DFT results

DFT (r2SCAN) run on diamond cubic Si in Fd-3m, Au on Si's site next to C on Si's site, charge 0, Cs but nearly C3v symmetry, local vibrational mode: the 2nd highest of 2 finished: kinetic energy distribution (KED) fraction for the C atom in the defect = 0.78, fraction of the mode's kinetic energy on a Si atom 1.94 Å from the defect's C atom (larger fraction of 2 such atoms) = 0.10, squared amplitude of the normalised mass-weighted eigenvector on a Si atom 1.94 Å from the defect C, smaller of 2 such values = 0.09, tilt of the defect C atom's oscillation direction away from ⟨110⟩ = 2 deg